Computed values

GGA-PBEsol run on C5 Hf6 (C2/m, monoclinic) finished: cell parameter a = 5.646 Å, unit-cell parameter b = 9.759 Å, c-axis length = 5.649 Å, angle β between the conventional lattice vectors a and c = 109.5 °
DFT-LDA run on rutile vanadium dioxide(100) surface, 4.5 Å film finished: workfunction = 5.55 eV [measured: VO2 (P21/c): work function 4.81 eV]
GGA-PBEsol run on ordered Sn0.25Si0.5Ge0.25O2 (C2, monoclinic) finished: enthalpy of formation = -2.16 eV atom⁻¹
GGA-PBEsol run on Cd3 S2 Se1(010) surface (Imm2, orthorhombic), 12.6 Å film finished: γ_surf = 0.43 J/m²
DFT-LDA run on ordered In0.75Al0.25N (P3m1, trigonal), neutral N monovacancy (V(N)) (site 3 of 4), 32-atom cell finished: theoretical largest Eg near the Fermi energy = 0.970 eV, theoretical occupied-unoccupied gap = 0.000 eV
r²SCAN run on ruthenium (Ru) finished: average DOS within approximately ±0.4 eV of the Fermi level = 0.761 states/eV per atom
r²SCAN run on In6 S1 Se3 Te2 (Cm, monoclinic) (remark: doubtful: it includes the strain energy of another functional's geometry) finished: enthalpy of formation = -0.55 eV atom⁻¹
DFT-LDA run on F1 Ta1 V1 (Cm, monoclinic) finished: bulk modulus = 169 GPa
r²SCAN run on ordered Hg0.25Mg0.75S0.5Se0.5 (P3m1, trigonal) finished: V/N = 25.2 Å³ per atom
r2SCAN+D3(BJ) run on ordered SnS0.5Se1.5 (P2/m, monoclinic), Sb replacing Sn (Sb(Sn)) (site 3 of 4), 25% Sb finished: cell parameter a = 6.576 Å, unit-cell parameter b = 3.799 Å, c-axis length = 12.42 Å, mean dopant–neighbour distance over the 6 closest atoms = 2.697 Å, change in cell volume per atom = 1.436 %
GGA-PBEsol run on Li8PNH2 (I-4) finished: average electronic part of the relative permittivity = 6.100, n_avg (long-wavelength limit, mean over directions) = 2.470
PET-OMAD-S+D3(BJ) (machine-learned potential) run on Al1 Ga1 In1 Sb3 (P3m1, trigonal) finished: enthalpy of formation = -0.01 eV atom⁻¹